Calculated properties

## AsOF (space group P21)
rVV10 results
orientationally averaged effective hole mass (harmonic average): 1.817 m_0

## C6H3I3 (space group P212121)
mTASK results
orientationally averaged effective hole mass (harmonic average): 2.382 m_0

## Nb2MoO8 (space group Cmm2), +2% biaxial strain in the (001) plane
WC results
orientationally averaged effective hole mass (harmonic average): 2.365 m_0
elastic strain energy: 16.46 meV per atom
average in-plane normal stress (+ tensile, − compressive): 9.232 GPa

## BeAg2SiTe3S (space group P1)
r²SCAN results
orientationally averaged effective hole mass (harmonic average): 0.284 m_0
median photon energy hν for optical transitions: 4.552 eV

## Rb2CaSnTe4 (space group I-42m)
GGA-PBEsol results
remark: doubtful
orientationally averaged effective hole mass (harmonic average): 0.858 m_0

## NaC9H7O7 (space group P-1), -1% strain applied along the [001] axis
LDA results
remark: doubtful
orientationally averaged effective hole mass (harmonic average): 2.736 m_0

## C6HBr2N3O6 (space group C2), at 1.5 GPa
r²SCAN+D3(BJ) results
remark: doubtful
orientationally averaged effective hole mass (harmonic average): 3.269 m_0

## InAl5P2As4 (space group P3m1), -1% (0001) biaxial strain
PBEsol+SOC results
orientationally averaged effective hole mass (harmonic average): 0.240 m_0

## Ag3AlGa2S6 (space group P31c), under uniaxial strain of +2.4% in the [11-20] direction, other dimensions fixed
SG4 results
orientationally averaged effective hole mass (harmonic average): 0.634 m_0

## PdZnC4N4 (space group P42/mcm), P = 3 GPa
r²SCAN results
orientationally averaged effective hole mass (harmonic average): 5.968 m_0

## ScZn3AlO6 (space group R3m), P = 1.5 GPa
SCAN results
orientationally averaged effective hole mass (harmonic average): 1.177 m_0

## C4H12Br4FeAs (space group F-43m), P = 2 GPa
rVV10 results
orientationally averaged effective hole mass (harmonic average): 0.843 m_0
highest spin moment of any atom: 3.641 μB